Simulation summary

Ga3InSc4N8 (space group P3m1, No. 156), neutral N vacancy (site 3 of 8), 48-atom cell / HSE (remark: doubtful: the k-mesh, or the interpolation on it, may be too coarse) / theoretical largest spacing between adjacent energy levels near the Fermi level 1.987 eV / total spin moment ms of the cell 0.500 μB / highest spin magnetic moment among all atomic sites 0.075 μB
Hg5O4Cl2 (space group Ibam, No. 72) / evGW0@r2SCAN / theoretical largest spacing between adjacent energy levels near the Fermi level 1.619 eV / theoretical HOMO-LUMO energy gap ΔEHL 1.619 eV
PbBaCl4 (space group P4/mmm, No. 123) / CAM-B3LYP / theoretical largest spacing between adjacent energy levels near the Fermi level 6.977 eV / theoretical HOMO-LUMO energy gap ΔEHL 6.977 eV
TaVO5 (space group Pnma), Nb substituting for Ta, 1 in 4 / r²SCAN / theoretical largest spacing between adjacent energy levels near the Fermi level 2.442 eV / theoretical HOMO-LUMO energy gap ΔEHL 2.442 eV
In4Cs8SeCl19 (space group I4/mmm, No. 139) / SCAN0 / theoretical largest spacing between adjacent energy levels near the Fermi level 2.139 eV / theoretical HOMO-LUMO energy gap ΔEHL 2.037 eV / highest spin magnetic moment among all atomic sites 0.543 μB
Ti2Ga2O7 (space group P2_1/c, No. 14), neutral Ga-on-Ti antisite defect, 44-atom cell / TM / theoretical largest spacing between adjacent energy levels near the Fermi level 3.210 eV / theoretical HOMO-LUMO energy gap ΔEHL 0.000 eV
BiTe2Br4 (space group P-1, No. 2), Se atom occupying a Te lattice site (site 2 of 2), 1 in 8 / HSE06+D3(BJ) / theoretical largest spacing between adjacent energy levels near the Fermi level 1.411 eV / theoretical HOMO-LUMO energy gap ΔEHL 1.411 eV
Hg2SiTe4 (space group I-42m, No. 121), neutral Hg vacancy, 35-atom cell / DFT-LDA / theoretical largest spacing between adjacent energy levels near the Fermi level 0.621 eV / theoretical HOMO-LUMO energy gap ΔEHL 0.000 eV